Calculated properties

pyrite N₂Pt was studied in hybrid DFT (HSE06), where its theoretical largest E_g near the Fermi energy equals 2.412 eV and its theoretical energy gap between occupied and unoccupied states equals 2.412 eV.

Within DFT (PBEsol), the CrRh₄Ti₅(101) surface in P4/mmm (thickness t = 11.7 Å) is found to have a total magnetic moment per atom of 0.07 μ_B/atom.

Within DFT (LDA), a neutral vacant ruthenium site in PRuSb in Pmn2₁ (24-atom host supercell, chemical potentials taken from the elemental phases) (remark: doubtful: it includes the strain energy of another functional's geometry) is found to have an energy of formation of 3.27 eV.

A neutral N interstitial in Sr3CaZn2 in P4/mmm (24-atom cell, from the pure elements) was studied in PET-MAD-S 1.6 (machine-learned potential), where its energy of formation equals -2.03 eV.

A lead dopant on a tantalum site in PdTa in P4/nmm (1/16 substitution) was studied in r²SCAN+SOC, where its electronic density of states near the Fermi level (within about 0.4 eV) equals 0.496 states/eV per atom.

Within r²SCAN+rVV10, the Bi₂GaIn(110) surface in I4̄2d (thickness t = 4.6 Å) is found to have an electron affinity (EA) of 3.72 eV.

Within hybrid DFT (HSE06), a neutral La vacancy (9-fold site) in La8Ge5Sb in I-4 (28-atom cell, from the pure elements) (remark: doubtful: it includes the strain energy of another functional's geometry) is found to have an energy of formation of 2.84 eV.

A neutral vacant mercury site in Cd₃HgSe₄ in Pm (32-atom simulation cell) was studied in WC (remark: doubtful: the moment doesn't fit the electron count, so bands are partly filled on this k-mesh), where its total spin moment m_s of the cell equals 1.199 μB and its largest atomic spin magnetic moment equals 0.090 μB.

Ge₇SSe₃Te₃ in Cm was studied in hybrid DFT (HSE06), where its theoretical largest E_g near the Fermi energy equals 0.814 eV and its theoretical energy gap between occupied and unoccupied states equals 0.814 eV.

Within r²SCAN+SOC, AuBaMg₂ in R3m (remark: doubtful: it includes the strain energy of another functional's geometry) is found to have an E_f of -0.42 eV atom⁻¹.

A neutral nitrogen interstitial in HfIr₉Sc₂ in P4/mmm (24-atom host supercell, chemical potentials taken from the elemental phases) was studied in r²SCAN+D3(BJ), where its energy of formation equals 0.94 eV.

Within DFT (r2SCAN), a neutral vacant zinc site in AuZnZr₂ in P4/mmm (32-atom host supercell, chemical potentials taken from the elemental phases) is found to have an energy of formation of 2.05 eV.

Nb substituting for W (next to 8 W) in Ta4W5 in I4/mmm (1 in 15) was studied in vdW-DF-cx (remark: doubtful: it includes the strain energy of another functional's geometry), where its ΔE_sub equals 0.09 eV.

the MoRuV(110) surface in P4/nmm (thickness t = 8.5 Å) was studied in DFT (r2SCAN), where its E_vac − E_F equals 4.64 eV.

the Br₄Cl₂ReTl₂(001) surface in C2/m (thickness t = 17.7 Å) was studied in hybrid DFT (HSE06) (remark: not the ground state), where its surface energy γ equals 0.04 J/m^2.

Within MS0, the Al₅AuPtSr(100) surface in Imm2 (thickness t = 10.3 Å) (remark: doubtful: it includes the strain energy of another functional's geometry) is found to have a surface energy γ of 1.26 J/m^2.

Within PET-OMat-S (machine-learned potential), a manganese dopant on an antimony site in famatinite Cu₃S₄Sb in I4̄2m (1/4 substitution) is found to have a ΔE_sub of -0.90 eV.

Within r²SCAN+D4, a neutral phosphorus antisite on the gallium site (site 3 of 4) in BGa₄NP₄ in Cm (30-atom simulation cell) is found to have a theoretical largest E_g near the Fermi energy of 0.691 eV and a theoretical energy gap between occupied and unoccupied states of 0.691 eV.

Within DFT (r2SCAN), AgPt in Pmmn (remark: doubtful) is found to have an E_f of -0.04 eV atom⁻¹.

A neutral vacant yttrium site (next to 3 Pt and 3 Se) in PPt₃Se₄Y₈ in R3̄m (32-atom host supercell, chemical potentials taken from the elemental phases) was studied in DFT (r2SCAN) (remark: doubtful: it includes the strain energy of another functional's geometry), where its energy of formation equals 2.29 eV.

the GeTe₂(110) surface in I4̄2d (thickness t = 8.3 Å) was studied in BEEF-vdW (remark: doubtful: it includes the strain energy of another functional's geometry), where its surface energy γ equals 0.39 J/m^2.

A neutral vacant phosphorus site in CrLaO₈P₂ in P3̄ (36-atom host supercell, chemical potentials taken from the elemental phases) was studied in DFT (PBEsol) (remark: doubtful: two programs disagree under PBEsol), where its energy of formation equals 8.41 eV.

Within hybrid DFT (HSE06), the KLiO₂Zn(100) surface in C2/m (thickness t = 9.3 Å) is found to have a theoretical band gap of 2.81 eV.

the Cu₄Ni₃(001) surface in C2/m (thickness t = 5.2 Å) was studied in EAM (force field), where its surface energy γ equals 1.78 J/m^2.